With DFT (r2SCAN), we obtain for MgPt(BO3)2 [R-3] a SOC-corrected cohesive energy of 5.76 eV per atom.

Calculations on lanthanum yttrium sulfide [P2$_1$/m] (at 600 K) with DFT (r2SCAN) yield a lattice thermal conductivity along the a axis within a single 100 nm grain of 0.70 W/m·K, a phonon thermal conductivity in the b direction inside one 100 nm grain of 1.3 W/m·K and an intragranular κ$_{lat}$ along the c axis (grain size 100 nm) of 0.78 W/m·K.

With r2SCAN+U, we obtain for molybdenum trifluoride [R-3c] a relative change in cell parameter a (%) for a relative volume change of 1% of 0.57 and a Δc/c$_0$ in percent at a ΔV/V$_0$ of 1% of -0.14.

With r2SCAN+U, we obtain for orthorhombic vanadyl sulfate a mean onsite force constant of the vanadium atoms of 477 N/m, a mean onsite force constant of the sulfur atoms of 1214 N/m and a mean onsite force constant of the oxygen atoms of 362 N/m.